HSE06 on r2SCAN geometries gives an O atom (bonded to 3 Ga and 1 Zn at 1.85 to 2.18 Å) in a-InGaZnO$_{4}$ obtained at a quenching rate of 3 K ps⁻¹ (defect-free, quenched sample 8) (remark: such values missed their lab check; a learned potential made the glass) a ¹⁷O quadrupole coupling C_Q (eQV_zz/h) of -2.50 MHz.